Calculated properties

* ordered W$_{0.6}$Mo$_{0.4}$C in P$\bar{6}$m2, No. 187: r2SCAN average DOS within approximately ±0.2 eV of the Fermi level 0.162 states/eV per atom
* L12 MnPt3 in Pm-3m, +1.6% biaxial strain in the (110) plane, other dimensions held: PBEsol+SOC average DOS within approximately ±0.2 eV of the Fermi level 0.882 states/eV per atom, largest on-site spin moment 3.758 μ_B, maximum magnitude of the site-projected orbital moment 0.016 μ_B; vs measured: unstrained MnPt3 (Cu3Au type, Pm-3m): ordered moment 3.6 μB (for Mn, 77 K, atomically ordered)
* SnGe3C2 in Cm, at 2 GPa: PBEsol+SOC average DOS within approximately ±0.2 eV of the Fermi level 0.283 states/eV per atom
* AgInSe$_{2}$ in R$\bar{3}$m, No. 166: PBEsol average DOS within approximately ±0.2 eV of the Fermi level 0.374 states/eV per atom, Fermi velocity averaged over the Fermi surface 4.680 10⁵ m/s
* Hf2RhNiCu2Al2 in P-4m2: LDA average DOS within approximately ±0.2 eV of the Fermi level 0.556 states/eV per atom
* B2 CoFe: r2SCAN-L average DOS within approximately ±0.2 eV of the Fermi level 0.679 states/eV per atom, Fermi velocity averaged over the Fermi surface 4.175 10⁵ m/s, near-E$_{F}$ spin polarization -56.74 %, largest on-site spin moment 2.851 μ_B; vs measured: ordered moment 2.9 μB (for Fe)
* CoNiGe$_{4}$ in R$\bar{3}$m, No. 166, pressure: 7.5 GPa: LDA average DOS within approximately ±0.2 eV of the Fermi level 0.273 states/eV per atom
* CaCuF$_{6}$ in R$\bar{3}$, No. 148, biaxially strained by +1.6% in the (0001) plane, cell otherwise fixed: WC (remark: doubtful: the average over energy may be far from the value at the Fermi level itself, and can even change the other way) average DOS within approximately ±0.2 eV of the Fermi level 0.661 states/eV per atom